Computed values

ZnHg4SeTe4 (P1) / r2SCAN / mean interatomic distance between mercury and its 4 nearest neighbouring atoms: 2.815 Å